Within r2SCAN+rVV10, a top Ti atom (originally bonded to 5 O) carrying 4 CF3COO (the surface has 4 H on its O atoms) on pristine rutile TiO2(110) (1.15 nm² cell) (remark: a state may be metastable; crowded by its periodic images; sensitive to the slab's thickness) is found to have a Bader charge q of the titanium atom of 2.36 e, a total net charge on the ligands (Bader) of -2.79 e, a displacement of the Ti atom toward the vacuum of 2.74 Å, a length of the shortest bond between Ti and a surface atom of 1.81 Å and a number of bonds anchoring the titanium atom to the surface that remain of 2.